formula, symmetry, case, theory, E_form [eV/atom]
AlBeNbH8, P-42m, -, r²SCAN, 0.11
PbAu2C4N4, P4/mmm, -, r²SCAN, 0.32
Os2Sr3O9, R-3m, -, r²SCAN, -2.13
Pd3RbAs2, Cmcm, -, r2SCAN+rVV10, -0.43
CsMoP2S7, C2, -, r²SCAN, -0.65
MoZr3O8, I-42m, spin-paired calculation, r²SCAN, -3.17
HfPa3S4, Pm-3m, -, r²SCAN, -1.63
RhBa2NaO6, Imm2, -, r²SCAN, -1.80